{"compound": "rhombohedral Co₅Ga₄Ge", "space_group": "R3̄m", "method": "DFT-r2SCAN", "shear modulus [GPa]": 86, "Young's modulus [GPa]": 224}
{"compound": "YFeAl2", "space_group": "Cmcm", "method": "DFT-r2SCAN", "shear modulus [GPa]": 51, "Young's modulus [GPa]": 129}